DFT results

Compound; Symmetry; Method; Remark; ΔE_mix vs. Cmmm Al4PtNi and Cmmm Al4CoNi [meV/atom]
Al8CoPtNi2; C2/m; PET-OMat-S (machine-learned potential); doubtful: the cell and its end members may not have kept one structure; 33.39